Simulation summary

- beta-Ga2O3 [C2/m], W on Ga's site, charge 0, spin 3/2, on the Ga site with 6 O at a mean 2.00 Å, about Cs symmetry, nucleus: Ga with 4 O at 1.82 to 1.86 Å, 3.4 Å from the atom with the most spin, mean of 2 alike: DD-PBE0 on HSE06 geometries (remark: the isotropic part lacks core polarization) isotropic hyperfine parameter a(⁶⁹Ga) 25.1 MHz, dipolar hyperfine coupling T(⁶⁹Ga) (A∥ = A_iso + 2T) 0.96 MHz
- wurtzite GaN, As–Mg defect pair (As_{N}–Mg_{Ga}), charge 0, spin 1/2, about C3v symmetry, nucleus: Ga with 4 N at 1.93 to 2.00 Å, 4.88 Å from the atom with the most spin, mean of 3 alike: DD-PBE0 on HSE06 geometries (remark: the isotropic part lacks core polarization) isotropic hyperfine parameter a(⁶⁹Ga) -2.78 MHz, dipolar hyperfine coupling T(⁶⁹Ga) (A∥ = A_iso + 2T) 2.95 MHz